DFT (PBEsol) predicts that CoNiCuAl (P4mm, #99) (in the PtNiCuAl lattice) has a net magnetic moment μ of 0.45 μB per atom. DFT (r2SCAN) gives VTa$_2$NbS$_8$ (Pmmm, #47) (-3% equibiaxial strain in (001), other strain components zero) a net magnetic moment μ of 0.14 μB per atom.